| Compound | Case | Theory | Length of the new germanium–nitrogen bond in the reaction product [angstrom] |
|---|---|---|---|
| Ge(100)-2×1 with the dangling bond of every dimer atom saturated by one Cl | etch step (*Ge)2(*GeCl)GeCl + NH3(g) → (*Ge)2(*GeCl)Ge(NH2) + HCl(g) (NH3 replacing Cl), in-plane cell area of 1.28 nm² | r²SCAN+rVV10 | 1.83 |